First-principles data

GaZn$_{2}$AgS$_{4}$ (space group I-4), neutral Ag vacancy defect ($\mathrm{Vac_{Ag}}$), Ag-rich regime by r²SCAN -> formation energy 1.11 eV
HfSr$_{6}$O$_{8}$ (space group Fm-3m) by r²SCAN -> shear modulus 59 GPa, Young's modulus 147 GPa
TlGaTe2 (space group I4/mcm), start: r²SCAN by G0W0@r2SCAN -> least direct gap by G0W0 from r2SCAN 1.27 eV, excess of the least direct gap over the band gap by G0W0 from r2SCAN 0.02 eV
Zr5O2N (space group C2/c), interstitial Be by r²SCAN -> binding energy of one added Be atom -1.37 eV, volume that one added Be atom takes up 8.5 Å³, change of the cell's net moment with one Be atom added 0.00 μB